Simulation summary

## CaCuO2 (P4/mmm), at 20 GPa
PET-OMAD-S (machine-learned potential) results
lowest optical phonon frequency at Γ (imaginary shown as negative): 125.6 cm^-1